Computed values

PBEsol run on Co2ZrSi2 [I4/mmm] finished: resistivity times mean free path, ρλ (along c) = 8.276 10⁻¹⁶ Ω m²
PBEsol run on NbMo₂CN₂ [P-6m2] finished: resistivity times mean free path, ρλ (along c) = 16.42 10⁻¹⁶ Ω m²
PBEsol run on CuAl2-type Ta2Ni [I4/mcm] (remark: doubtful) finished: resistivity times mean free path, ρλ (along c) = 8.118 10⁻¹⁶ Ω m²
PBEsol run on CaSi2 [I41/amd] finished: resistivity times mean free path, ρλ (along c) = 30.34 10⁻¹⁶ Ω m²
PBE run on TaMo₂ [I4/mmm], on the lattice of WMo2 finished: resistivity times mean free path, ρλ (along c) = 9.397 10⁻¹⁶ Ω m²
LDA run on hcp hafnium finished: resistivity times mean free path, ρλ (along c) = 10.82 10⁻¹⁶ Ω m²
PBE run on AlB2-type titanium diboride finished: resistivity times mean free path, ρλ (along c) = 27.44 10⁻¹⁶ Ω m²
PBE run on Hf₂NbC₂N [P3m1] finished: resistivity times mean free path, ρλ (along c) = 21.77 10⁻¹⁶ Ω m²
PBEsol run on Ru₃Rh [P-6m2], on the lattice of Ru3Co (remark: doubtful) finished: resistivity times mean free path, ρλ (along c) = 5.850 10⁻¹⁶ Ω m²
PBEsol run on CoNiSi₄ [P4/mmm] finished: resistivity times mean free path, ρλ (along c) = 15.62 10⁻¹⁶ Ω m²
PBE run on BiCu [P6₃/mmc] finished: resistivity times mean free path, ρλ (along c) = 8.977 10⁻¹⁶ Ω m²
PBEsol run on yttrium palladium borocarbide [I4/mmm] finished: resistivity times mean free path, ρλ (along c) = 9.694 10⁻¹⁶ Ω m²
PBEsol run on NaIrSi₃ [I4mm] finished: resistivity times mean free path, ρλ (along c) = 21.18 10⁻¹⁶ Ω m²
PBE run on L10 AuPd [P4/mmm] finished: resistivity times mean free path, ρλ (along c) = 12.73 10⁻¹⁶ Ω m², Poisson's ratio (Hill average) = 0.381, longitudinal speed of sound in a polycrystal = 3.698 km/s, transverse speed of sound in a polycrystal = 1.620 km/s, elastic Debye temperature = 213.7 K
PBE run on LuPd2 [I4/mmm] finished: resistivity times mean free path, ρλ (along c) = 10.65 10⁻¹⁶ Ω m²
LDA run on hcp thallium finished: resistivity times mean free path, ρλ (along c) = 8.483 10⁻¹⁶ Ω m²
PBE run on Ti₃CN₂ [P-3m1] finished: resistivity times mean free path, ρλ (along c) = 7.502 10⁻¹⁶ Ω m²
PBEsol run on NiCu2AuSn2 [I4mm], on the lattice of AgCu2AuSn2 finished: resistivity times mean free path, ρλ (along c) = 11.15 10⁻¹⁶ Ω m²
PBEsol run on Ta₂Co [I4/mcm] finished: resistivity times mean free path, ρλ (along c) = 12.42 10⁻¹⁶ Ω m²
PBE+D3(BJ) run on ZrSeTe [P3m1], on the lattice of PtSeTe finished: resistivity times mean free path, ρλ (along c) = 56.81 10⁻¹⁶ Ω m²
PBE run on SrAl4 [I4/mmm] finished: resistivity times mean free path, ρλ (along c) = 58.40 10⁻¹⁶ Ω m²
PBEsol run on hcp Mg [P63/mmc] finished: resistivity times mean free path, ρλ (along c) = 8.838 10⁻¹⁶ Ω m²
PBE run on TaAs [P-62m] finished: resistivity times mean free path, ρλ (along c) = 29.45 10⁻¹⁶ Ω m²
PBE run on TiRu3Al2 [P-3m1] finished: resistivity times mean free path, ρλ (along c) = 11.63 10⁻¹⁶ Ω m²